First-principles data

harmonic transition-state theory on RPBE//rev-vdW-DF2 run on reaction Ir(Me-amd)(CO)2* → Ir(Me-amd)(CO)* + CO* on Ir(111) precovered with 1.9 Me-amd per nm², 1.61 nm² cell, Me-amd: N,N'-dimethylacetamidinate (remark: may be too fast, as any rise to the separated fragments isn't counted) finished: log10 of the reactive uptake coefficient at 300 °C, excluding site blocking by the layer = -14.5
r2SCAN with semicore states run on indium gallium oxide (amorphous, 3 In per 1 Ga), O atom (bonded to 3 In at 2.12 to 2.19 Å), non-defective cell, melt-quench realization 5 (remark: such values missed their lab check; a learned potential made the glass) finished: ¹⁷O quadrupole coupling constant (C_Q) = 3.04 MHz
LAK on r2SCAN geometries run on amorphous In-Ga-Zn-O (In:Ga:Zn = 1:4:1), Ga atom (bonded to 4 O; 3.20 Å from the defect) at interstitial H (charge -1; as a hydroxyl; nearest metals Ga at 2.3 Å, Ga at 2.4 Å, Ga at 2.6 Å, Ga at 2.7 Å and Ga at 2.8 Å) (remark: such values missed their lab check; a learned potential made the glass; metals trap two of the electrons, and in HSE06 such forms are almost never as stable as charge +1; includes a lasting rearrangement of the glass) finished: C_Q(⁷¹Ga) = 20.4 MHz
DD-r2SCAN run on ZrHfO₄ (No. 7), vacancy–H defect pair (V(O)–Hᵢ), at an O site coordinated by 2 Hf and 1 Zr (mean distance 2.11 Å), magnetic moment 1 μB in charge state +2 and 0 μB in charge state +1, metastable configuration in charge state +1 (remark: one charge is never the lowest (negative U); the pair isn't bound at some charges; the host also self-traps holes; such values missed their lab check) finished: FWHM at 0 K of the luminescence from hole capture by a centre of charge +1 = 0.48 eV